formula  symmetry  method  remark  ΔHf [eV per atom]  experiment
NaCa3Bi2H  Immm  r2SCAN meta-GGA  -  -0.91  -
tetragonal MgSc₂Pt₂  No. 127  PET-OMAD-S (machine-learned potential)  -  -1.00  -
tetragonal La₂Ni₂Pd₄B  No. 139  MACE-MPA-0 (machine-learned potential)  -  -0.59  -
orthorhombic ScFe₂SiC  No. 63  HSE06 hybrid DFT  -  -0.01  -
monoclinic Ca₂Rh₂Sb  No. 15  r2SCAN meta-GGA  -  -0.77  -
monoclinic Ag₅Al₃  No. 12  PET-OMat-S (machine-learned potential)  -  -0.07  -
orthorhombic ZrSnTe₁₀  No. 38  PET-OMat-S (machine-learned potential)  doubtful: it includes the strain energy of another functional's geometry  -0.21  -
monoclinic La₃BiO₃  No. 12  AM05  doubtful: it includes the strain energy of another functional's geometry  -2.80  -
rhombohedral Fe₄CoGa₂  No. 166  HSE06 hybrid DFT  doubtful: it includes the strain energy of another functional's geometry  -0.05  -
tetragonal YAlO₂S  No. 99  HSE06 hybrid DFT  doubtful: it includes the strain energy of another functional's geometry  -2.98  -
SrRuFeO6  P312  DFT (PBEsol)  doubtful  -1.61  -
Pd2AuBi4  R-3m  DFT (PBEsol)  -  -0.22  -
ThP2S6  P42/m  HSE06 hybrid DFT  doubtful: it includes the strain energy of another functional's geometry  -0.97  -
cubic CaPdBi  No. 216  MS-PBEl  doubtful: it includes the strain energy of another functional's geometry  -0.71  -
hexagonal Ba₅Ga₂Al₃Sn  No. 187  optB88-vdW  doubtful: it includes the strain energy of another functional's geometry  -0.54  -
monoclinic ScPb₂BiO₆  No. 14  N12  doubtful: it includes the strain energy of another functional's geometry  -1.60  -
monoclinic NbMo₂Se₄Te₂  No. 8  N12  doubtful: it includes the strain energy of another functional's geometry  -0.62  -
Co2Al5  P63/mmc  HSE06 hybrid DFT  -  -0.35  formation enthalpy -70 kcal/mol (298 K)
ilmenite ZnSnO₃  -  MACE-MPA-0 (machine-learned potential)  -  -1.67  -
monoclinic Be₂Zn₂TeSe₃  No. 6  PET-MAD-S 1.6+D3(BJ) (machine-learned potential)  -  -0.75  -
monoclinic Zr₅Se₂S₂  No. 12  r2SCAN meta-GGA  -  -1.38  -
tetragonal LaIn₆  No. 125  DFT (PBEsol)  -  -0.28  -
Sr2Mn4Si3Ge  Amm2  SevenNet-l3i5 (machine-learned potential)  doubtful: it relaxed to a cell whose proportions differ from the given one's by over 8%  -0.36  -
ZrPd2Sb  P63/mmc  HSE06 hybrid DFT  doubtful: it includes the strain energy of another functional's geometry  -0.89  -
La2AsBi  R-3m  BEEF-vdW  doubtful: it includes the strain energy of another functional's geometry  -1.27  -
orthorhombic Zr₃MoN₆  No. 36  r2SCAN meta-GGA  -  -1.43  -
Os2B3  P63/mmc  BEEF-vdW  -  -0.23  -
tetragonal Ti₂CrIr  No. 123  WC  doubtful: it includes the strain energy of another functional's geometry  -0.55  -
TiIrGa5  P4/mmm  r2SCAN meta-GGA  -  -0.41  -
monoclinic LiBa₂AlS₄  No. 11  HSE06 hybrid DFT  -  -1.90  -
tetragonal Mg₅Zn₄  No. 139  PET-MAD-S 1.6 (machine-learned potential)  -  -0.02  -
orthorhombic Mg₂MnGaN₄  No. 31  WC  doubtful: it includes the strain energy of another functional's geometry  -0.74  -